1. trigonal Ti3SrBa2O9 (space group P-3m1): SevenNet-0 (machine-learned potential) (remark: doubtful: the cell and its end members may not have kept one structure) excess enthalpy over a mechanical mixture of Pm-3m BaTiO3 and Pm-3m SrTiO3 4.863 meV atom⁻¹